crystal  symmetry  system  method  remark  result
MgZn<sub>5</sub>Se<sub>2</sub>Te<sub>4</sub>  P3m1  -  PBEsol  -  shear modulus (Hill average) 20.68 GPa; Young's modulus (Hill average) 54.65 GPa; elastic constant C11 80.62 GPa; elastic constant C12 37.52 GPa; elastic constant C13 30.41 GPa
LaRh2O6  P-31m  -  WC  -  net magnetic moment 0.3 μB per atom
HfVSe<sub>2</sub>Te<sub>2</sub>  P3m1  -  rev-vdW-DF2  -  volume 25 Å³ per atom
VGaO<sub>3</sub>  R3c  -  v2-sregTM  -  net magnetic moment 0.4 μB per atom
Au<sub>6</sub>InGe  Pmmm  -  r²SCAN  -  density of states within about 0.4 eV of the Fermi level 0.330 states/eV per atom; energy relative to the I4/mmm order 6.863 meV/atom
CoAg<sub>4</sub>Cu<sub>3</sub>  Pm  -  HSE06  -  theoretical band gap 0.0 eV
Cs2NbI6  Fm-3m  +1.2% biaxial strain in the (110) plane  PBEsol  -  energy relative to the unstrained cell 0.860 meV/atom; mean in-plane stress, positive in tension 0.275 GPa
RuCoPtAl  F-43m  -  SOGGA  without LO-TO splitting  highest zone-center phonon frequency 292 cm⁻¹
Ir<sub>7</sub>Zn  Fm-3m  -  PBEsol  -  bulk modulus 348 GPa
YCu<sub>2</sub>Sn<sub>2</sub>  P4/nmm  -  MS0  doubtful: it includes the strain energy of another functional's geometry  formation energy -0.5 eV per atom
Sc7AlN8  Imm2  at 8 GPa  PBEsol  -  hole mass (harmonic mean over directions) 0.351 m_e
Na<sub>2</sub>HfF<sub>6</sub>  Immm  -  r²SCAN  -  bulk modulus 61 GPa
Zr<sub>2</sub>Fe<sub>2</sub>In  P4/mbm  -  MACE-MPA-0 (machine-learned potential)  without LO-TO splitting  highest zone-center phonon frequency 236 cm⁻¹
BaSrCaRuO6  F-43m  -  LDA  not the ground state  density of states within about 0.2 eV of the Fermi level 0.609 states/eV per atom; spin polarisation near the Fermi level 32.93 %; largest spin moment on one atom 0.542 μB
Cr3Re4  I4/mmm  on the lattice of Cr3Mn4  r²SCAN  -  density of states within about 0.2 eV of the Fermi level 0.754 states/eV per atom
Y<sub>3</sub>Pt<sub>3</sub>Sn  Cmcm  -  AM05  -  density of states within about 0.4 eV of the Fermi level 0.632 states/eV per atom